Simulation summary

[r²SCAN] Pt2PN3 (P21, No. 4): P-site bond distance averaged over the first neighbor shell = 1.631 angstrom
[GGA-PBEsol] Ga3BN2P2 (Pm, No. 6): P-site bond distance averaged over the first neighbor shell = 2.726 angstrom
[r²SCAN] Y2InGaAl3P7 (Cm, No. 8): P-site bond distance averaged over the first neighbor shell = 2.448 angstrom
[r2SCAN+D3(BJ)] C5H5ClIP (P21/m): P-site bond distance averaged over the first neighbor shell = 1.724 angstrom
[r2SCAN+D3(BJ)] C6Cl2P2S4 (P21/c, No. 14): P-site bond distance averaged over the first neighbor shell = 1.735 angstrom
[GGA-PBEsol] AuAgC4P4 (P2/c, No. 13): P-site bond distance averaged over the first neighbor shell = 1.584 angstrom
[r²SCAN] InB3P4 (Cm): P-site bond distance averaged over the first neighbor shell = 1.872 angstrom
[rev-vdW-DF2] LiPS (P21/m): P-site bond distance averaged over the first neighbor shell = 2.122 angstrom